CrRu3B8 in #25 (spin-orbit: if heavy) was studied in linear response in r2SCAN, where its r2SCAN electron-phonon coupling constant λ including any spin-orbit correction equals 0.24.
Within linear response in r2SCAN, SrRh2B2 in #70 (spin-orbit: if heavy) is found to have an electron-phonon coupling parameter λ_el-ph of 0.20.